First-principles data

Ta2Ge (space group I4/mcm), partner: Cu(001), face: (0 0 1) by a learned potential, on a structure that it relaxed and DFT didn't → Wad on Cu(001) (MLIP energies and geometry, not DFT-relaxed) 3.88 J/m2, wetting ratio with Cu(001) from a machine-learned potential (structure relaxed with that potential, not with DFT) 1.02
ErTaIr6 (space group P4/mmm), partner: Cu(001), face: (0 0 1) by a learned potential, on a structure that it relaxed and DFT didn't → Wad on Cu(001) (MLIP energies and geometry, not DFT-relaxed) 3.99 J/m2, wetting ratio with Cu(001) from a machine-learned potential (structure relaxed with that potential, not with DFT) 1.05